| Crystal | Space group | System | Method | Remark | Result |
|---|---|---|---|---|---|
| MoPt3 | No. 47 | - | DFT (PBEsol) | - | density of states within about 0.2 eV of the Fermi level 0.718 states/eV per atom; mean Fermi velocity 5.324 10⁵ m/s; Drude plasma energy (mean over directions) 6.593 eV; resistivity times mean free path, ρλ (mean over directions) 7.164 10⁻¹⁶ Ω m² |
| V3W5 | No. 123 | - | WC | - | density of states within about 0.2 eV of the Fermi level 0.527 states/eV per atom |
| SrNiAuZn2 | No. 63 | - | DFT (PBEsol) | doubtful | density of states within about 0.2 eV of the Fermi level 0.534 states/eV per atom |
| TiRh2NiB | No. 123 | - | DFT (PBEsol) | - | density of states within about 0.2 eV of the Fermi level 1.206 states/eV per atom; spin polarisation near the Fermi level 42.88 %; elastic constant C11 413.4 GPa; elastic constant C12 162.9 GPa; elastic constant C13 127.8 GPa; elastic constant C33 384.7 GPa |
| PbGe | P3m1 | - | DFT (r2SCAN) | - | density of states within about 0.2 eV of the Fermi level 0.147 states/eV per atom |
| h-TiAl2 | - | - | r²SCAN+D3(BJ)-ATM | - | density of states within about 0.2 eV of the Fermi level 0.399 states/eV per atom |
| Ga3NAs2 | No. 156 | +2.4% isotropic strain within the (10-10) plane | DFT (r2SCAN) | - | density of states within about 0.2 eV of the Fermi level 0.080 states/eV per atom; energy relative to the unstrained cell 10.20 meV/atom; mean in-plane stress, positive in tension 3.636 GPa |
| Ti2WNi | No. 225 | - | DFT (r2SCAN) | - | density of states within about 0.2 eV of the Fermi level 0.442 states/eV per atom; mean Fermi velocity 3.217 10⁵ m/s |
| Mo2C | P-31m | - | TM | - | density of states within about 0.2 eV of the Fermi level 0.662 states/eV per atom |
| Ba2HfTaO6 | P4/mmm | - | rMS-RPBEl | - | density of states within about 0.2 eV of the Fermi level 0.233 states/eV per atom |
| YLiAu4 | No. 160 | - | hybrid DFT (HSE06) | - | density of states within about 0.2 eV of the Fermi level 0.448 states/eV per atom |
| TaSnSi2CGe3 | No. 8 | - | DFT (LDA) | - | density of states within about 0.2 eV of the Fermi level 0.325 states/eV per atom |
| LiMgPtSn | No. 216 | - | HISS | - | density of states within about 0.2 eV of the Fermi level 0.223 states/eV per atom; mean Fermi velocity 11.81 10⁵ m/s |
| TiTaSi2 | No. 10 | - | DFT (r2SCAN) | - | density of states within about 0.2 eV of the Fermi level 0.694 states/eV per atom; mean Fermi velocity 4.657 10⁵ m/s |
| LaHf2Ga2 | I4/mmm | - | DFT (PBEsol) | - | density of states within about 0.2 eV of the Fermi level 1.135 states/eV per atom |
| HgRhNiIn | No. 216 | - | r²SCAN+rVV10 | - | density of states within about 0.2 eV of the Fermi level 0.604 states/eV per atom; mean Fermi velocity 4.719 10⁵ m/s |